DFT results

Crystal	Space group	System	Theory	Remark	Result
Sc3Y2Ga2N7	R3m	ε_biax = -2.4% in the (0001) plane	GGA-PBEsol	doubtful: the gap is so narrow that the bands may be inverted	direction-averaged hole mass mh (harmonic mean) 0.537 m₀
fcc Ar	Fm-3m	-	DFT-LDA	doubtful	direction-averaged hole mass mh (harmonic mean) 1.820 m₀
HfSnPtSe6	R3	-	rev-vdW-DF2	-	direction-averaged hole mass mh (harmonic mean) 0.410 m₀
NaC9H7O7	P-1	-1% axial strain in the [001] direction	r²SCAN	doubtful	direction-averaged hole mass mh (harmonic mean) 2.663 m₀
Ag3P11	Cm	-3% biaxial strain in the (001) plane	GGA-PBEsol	-	direction-averaged hole mass mh (harmonic mean) 0.298 m₀; strain energy 14.63 meV per atom; half-trace of the in-plane stress tensor (compression negative) -4.011 GPa
Zn3S2Te	P63mc	-	AM05	-	direction-averaged hole mass mh (harmonic mean) 0.305 m₀
HfSnS4	P-3m1	-	r2SCAN+D3(BJ)	-	direction-averaged hole mass mh (harmonic mean) 1.085 m₀
Ac2O3	P-3m1	ε_biax = -3% in the (0001) plane	GGA-PBEsol	-	direction-averaged hole mass mh (harmonic mean) 1.088 m₀; strain energy 23.59 meV per atom; half-trace of the in-plane stress tensor (compression negative) -7.177 GPa
K2NaLaF6	P4/mbm	-	GGA-PBEsol	doubtful	direction-averaged hole mass mh (harmonic mean) 3.846 m₀
NiPtF6	P312	-	r2SCAN-L	doubtful	direction-averaged hole mass mh (harmonic mean) 2.634 m₀
Ba4CuO5	I4/m	-	r²SCAN	doubtful	direction-averaged hole mass mh (harmonic mean) 1.797 m₀
Sn2SeTe	-	two-dimensional (2D) nanosheet	rMS-RPBEl	-	direction-averaged hole mass mh (harmonic mean) 0.090 m₀